Simulation summary

pristine bixbyite Y2O3(111) surface, ligand transfer O* + SiF4 → O-SiF3* + F*, which hands F to a top Y atom (originally bonded to 5 O), 1.94 nm² cell | ωB97M-V//r²SCAN+rVV10 (remark: not checked against measurements; the barrier may be largely the molecule's release from another site; the ligand ends on another atom) | activation energy from the adsorbed state 0.33 eV | energy of the transition state relative to the isolated reactants -2.18 eV | barrier height for the reverse reaction 0.76 eV
α-cristobalite SiO2(101) with 4.9 single silanols per nm², reaction O-H* + Mn(iPr-amd)2 → O-Mn(iPr-amd)* + HiPr-amd (first ligand exchange; iPr-amd = N,N'-diisopropylacetamidinato), 1.63 nm² cell | r²SCAN+rVV10 (remark: this method missed its lab check on barriers; a lower path may exist; a second program differs on some of this step's energies) | activation energy from the adsorbed state 0.15 eV | apparent activation energy (TS relative to the separated reactants) -1.11 eV | reverse activation barrier measured from the adsorbed final state 0.57 eV | overall energy barrier including desorption (largest rise from any state to a later one) 0.87 eV
otherwise clean Si0.5Ge0.5(001)-2×1, strained to the lattice of Si (−2.0%), reaction SiHCl* → SiCl* + H* (decomposition of an adsorbed fragment; the group's H moves to a surface Ge atom that is bonded to its site) bridging neighbouring atoms of two dimers in one row (Si and Si), 2.36 nm² cell | r²SCAN+rVV10 (remark: this method missed its lab check on barriers; one random arrangement of the alloy; the reference surface relaxed to a lower form) | Ea 0.98 eV | reverse activation barrier Ea(rev) 0.74 eV
clean GaAs(111)A-2×2, reaction AsH3(g) → AsH2* + H* (dissociative adsorption; AsH2 goes to the Ga atom and H to the As atom) at two bonded surface atoms (bare Ga and bare As), 1.66 nm² cell | ωB97M-V//r²SCAN+rVV10 (remark: r2SCAN+rVV10 missed its lab check on barriers) | activation energy from the adsorbed state 1.37 eV | apparent activation energy (TS relative to the separated reactants) 0.98 eV | reverse activation barrier Ea(rev) 1.45 eV | overall activation energy, largest rise from any state to a later one 1.37 eV
Ge(100)-(2×1), with one Br on each dimer atom, etch step (*Ge)2(*GeBr)GeBr + Cl(g) → (*Ge)2GeBrCl + *GeBr• (Cl• breaking the Ge-Ge dimer bond), 1.28 nm² cell | rev-vdW-DF2//r²SCAN+rVV10 (remark: r2SCAN+rVV10 missed its lab check on barriers; a barrierless path may exist; its electronic state is in doubt; semilocal DFT tends to lower or remove radicals' barriers) | Ea from the initial state of the path 0.15 eV | overall energy barrier (largest energy rise from any state to any later state) 0.17 eV
Si(100)-2×1 with both atoms of every dimer capped by a single H, reaction Si-H* + Ni(iPr-amd)2 → Si-Ni(iPr-amd)* + HiPr-amd (ligand exchange on a hydrogen-ended surface; iPr-amd = N,N'-diisopropylacetamidinato), 1.18 nm² cell | r²SCAN+rVV10 (remark: not checked against measurements; a lower path may exist; a spin crossing wasn't calculated; crowded by its periodic images) | activation energy from the adsorbed state 0.77 eV | apparent activation energy (TS relative to the separated reactants) -0.30 eV | reverse activation barrier measured from the adsorbed final state 1.00 eV
diamond (110) (H-terminated apart from the reacting site), reaction H(g) + CH3* → CH2* + H2(g) (abstraction by a radical) at a surface C atom, a neighbouring C bears H, 1.07 nm² cell | rev-vdW-DF2//r²SCAN+rVV10 (remark: r2SCAN+rVV10 missed its lab check on barriers) | activation energy from the adsorbed state 0.09 eV | apparent activation energy (TS relative to the separated reactants) -0.12 eV | reverse activation barrier measured from the adsorbed final state 0.57 eV | overall energy barrier including desorption (largest rise from any state to a later one) 0.09 eV
β-Si3N4(0001) slab capped with 6.0 NH2/nm² and 6.0 NH/nm², etch step (*N)2(*NH)Si(OH) + H2O(g) + NH3(g) → (*N)2Si(OH)2···*NH2 + NH3(g) (H2O adding across the Si-N back bond (to *NH), with NH3 as the proton's relay), 1.50 nm² cell | RPBE//r²SCAN+rVV10 (remark: r2SCAN+rVV10 missed its lab check on barriers; a higher saddle may lie on the way; a lower path may exist; the saddle covers only a later part of the step) | activation energy from the adsorbed state 3.36 eV | E(TS) − E(separated reactants) 2.99 eV
amorphous InGaZnO4 network, reaction Ga-O + CH3OH → Ga-OCH3 + H-O of one molecule with one Ga-O bond, at one 1.84 Å bond picked for a low product, with the attacked Ga bonded to 4 O, and the leaving O to 2 Ga and 1 Zn at angles of 111° and 123° to the bond | r²SCAN+rVV10 (remark: barely checked against measurements; a learned potential made the glass; other bonds change too; probably about 0.2 eV too low, to judge by coupled cluster on molecules; the search is unsure in glasses with a metal; includes the molecule's move from another atom, where it may react more easily) | barrier height from the molecule's lowest-energy configuration adjacent to the bond 0.76 eV
bare wurtzite ZnO(10-10), ligand transfer O* + WOF4 → O-WOF3* + F*, which hands F to a top Zn atom (originally bonded to 3 O), 1.34 nm² cell | r²SCAN+rVV10 (remark: not checked against measurements; a higher saddle may lie on the way) | activation energy from the adsorbed state 0.64 eV | energy of the transition state relative to the isolated reactants -1.96 eV | barrier height for the reverse reaction 0.16 eV